La4Zn8In3Ga in #42 by r²SCAN → crystal density 7.090 g/cm^3, average distance from each atom to its closest neighbor 2.784 Å, a-axis length 8.480 Å, b 10.75 Å, c-axis length 15.34 Å, average bond length from In to its 4 closest atoms 2.871 Å
NbSnS2Se2 in P-3m1, In substituting for Sn, 1 in 4 by PBEsol+DMFT → maximum dynamically screened moment of a d shell in the paramagnetic state 0.189 μ_B, largest instantaneous d-shell magnetic moment 1.705 μ_B